First-principles data

## otherwise unpassivated Si(001)-2×1 surface, band of the bend of SiH bonded to three Si (2 modes per cell) at the reacting site before the step H* + Cl* → HCl(g) (at neighbouring atoms of two dimers in one row (Si-H and Ge-Cl)), slab model with a cell area of 2.4 nm²
GGA-PBEsol results
remark: not checked against measurements
infrared intensity (per cell, field normal to the surface): 0.0 km/mol

## hydroxylated α-cristobalite SiO2(101) (single silanols, 4.9 OH/nm²), band of the antisymmetric Si-O stretch of O bonded to two Si (one mode per cell) at the reacting site before the step O-SiH2I* + H2O → O-SiH2(OH)* + HI (earlier: SiH2I2 binds at O-H and loses I as HI), slab model with a cell area of 1.6 nm²
rev-vdW-DF2 results
remark: not checked against measurements
infrared intensity (per cell, field normal to the surface): 290 km/mol